DFT results

Crystal  Space group  System  Functional  Result  experiment
W2VGe3Si3  Cm, #8  -  DFT-PBEsol  cell volume per atom 13.9 A^3/atom  -
lithium iron phosphate  I-4, #82  spins alternating (001) planes  DFT-PBEsol  cell parameter a 4.308 Å; unit-cell parameter c 8.996 Å; D_calc 3.138 g/cm3; mean nearest-neighbor separation 1.675 Å  LiFePO4 (triphylite, Pnma): density = 3.6 g/cm³
P2WO6  Cmce, #64  -  DFT (LDA)  minimum optical phonon frequency ω_min at the Γ point (imaginary modes negative) -64.92 cm-1  -
BiNaRb2F6  P4/mmm, #123  on the lattice of Cs2NaBiF6  DFT-PBEsol  mean nearest-neighbor separation 2.373 Å; Rb-site bond length averaged over the 17 nearest neighbours 3.415 Å  -
AlInO3  C2/m, #12  -  HSE06@PBE  calculated bandgap energy 3.81 eV  -
PtHfS4  P2/m, #10  +1.5% biaxial strain in the (100) plane, other dimensions held  PBE+D3(BJ)  mean nearest-neighbor separation 2.453 Å; minimum first-shell coordination distance d_min of Pt 2.428 Å; maximum first-shell bond length around platinum 2.445 Å  -
Zn2Na2O3  P43212, #96  +2% biaxial strain in the (100) plane  DFT (LDA)  directional harmonic mean hole mass ⟨1/mh*⟩⁻¹ 0.774 m_0  -
NbMo  Cmmm  at 4 GPa  DFT-PBE  cell volume per atom 16.5 A^3/atom  -
Sn4Ge4SeTe7  Cm  -1.5% biaxial strain in the (100) plane  HSE06@PBE  calculated bandgap energy 0.37 eV  -
SnIn2CuO6  P-6m2, #187  -  DFT (r2SCAN)  net magnetization 0.12 Bohr magnetons per atom  -
RuNiCuAl  P4mm  -  DFT-PBEsol  near-Fermi-level density of states (DOS, window half-width ≈ 0.2 eV) 0.982 states/eV per atom; avg. Fermi velocity vF 2.603 10⁵ m/s  -
CsCl-type RuAl  -  -  PET-MAD-S 1.6 (machine-learned potential)  ΔHf -0.71 eV per atom  formation enthalpy = -120 kJ/mol